Simulation summary

Compound, Space group, Method, Formation energy per atom [eV atom⁻¹]
trigonal Ga₂N₄NiZr, "P3̄m1, #164", r2SCAN meta-GGA, -0.6
Bi4O7, P-1, r2SCAN meta-GGA, -1.2
GaCr2TiN2, P63/mmc, r2SCAN meta-GGA, -0.9
orthorhombic IMg₅P₃, "Pmma, #51", r2SCAN meta-GGA, -0.8
ScGaHfO5, C2/m, r2SCAN meta-GGA, -3.2
hexagonal AgAs₅Si₃, "P6₃mc, #186", r2SCAN+rVV10, 0.0
tetragonal Hg₄NaSbTe₃, "I4̄c2, #120", r2SCAN+rVV10, -0.3
monoclinic Ba₆Si, "P2₁/c, #14", r2SCAN meta-GGA, -0.2
tetragonal Li₆SiTi, "P4/nmm, #129", r2SCAN meta-GGA, -0.1
orthorhombic Bi₂CaSe₃Te, "Pnma, #62", r2SCAN meta-GGA, -0.8
SrNb2O6, Amm2, r2SCAN meta-GGA, -3.1
orthorhombic La₂O₅Sn₂, "Pnma, #62", r2SCAN+rVV10, -2.7
InZrTaN4, Pnma, r2SCAN meta-GGA, -0.9
monoclinic NbS₅W, "Pm, #6", r2SCAN+rVV10, -0.9
trigonal BCo₂PSe₆, "P3̄1m, #162", r2SCAN+rVV10, -0.2
tetragonal FeGa₇Pd₂, "I4/mmm, #139", r2SCAN meta-GGA, -0.3